Computed values

| compound | symmetry | case | theory | min. optical phonon freq. at Γ (imag. as negative) [cm⁻¹] |
|---|---|---|---|---|
| SrLaBiS | R3m | - | SevenNet-0 (machine-learned potential) | 65.02 |
| Ir₂LaBaGe₆ | Amm2 | lattice parameters set to BaSrIr₂Ge₆ values | DFT (r2SCAN) | 76.48 |